First-principles data

tetragonal PbWO4, (001) slab, 14.9 Å thick layer by rev-vdW-DF2 (remark: doubtful: it includes the strain energy of another functional's geometry) -> surface energy 0.44 J/m²
CaF2-type CoSi2 by LDA -> lattice constant a 5.286 Å, density 5.175 g/cm³, mean distance to the nearest neighbour 2.289 Å, shortest distance between two atoms 2.289 Å; vs lab value: a = 5.36 Å (fluorite, 298 K), density = 4.94 g/cm³ (cubic, theoretical density)